Calculated properties

With BEEF-vdW, we obtain for calcite-type GaBO₃ [R-3c] a calculated band gap of 3.74 eV.

With HSEsol, we obtain for Na₂MgC₂O₆ [R-3] a calculated band gap of 6.59 eV.